{"formula": "UMn2Si2", "sg": "I4/mmm", "xc": "r2SCAN meta-GGA", "maximum local moment m_max [μ_B]": 3.20, "saturation magnetization [T]": 0.00, "modulus of the electron spin polarization P(EF) [%]": 0.0, "ferromagnetic stabilization energy relative to the lowest competing magnetic order [meV per magnetic atom]": -89}